Calculated properties

| Formula | Space group | System | Theory | Remark | Calculated bandgap energy [eV] | measured |
|---|---|---|---|---|---|---|
| MnBi (manganese bismuth) | No. 194 | - | LDA+SOC | - | 0.00 | band gap = 0 eV (low-temperature phase, NiAs type, metallic, no gap) |
| NiS₅V₂ | - | atomically thin sheet, on the lattice of Ta2NiS5 | PBE | doubtful: the gap is so narrow that the bands may be crossed or inverted | 0.13 | - |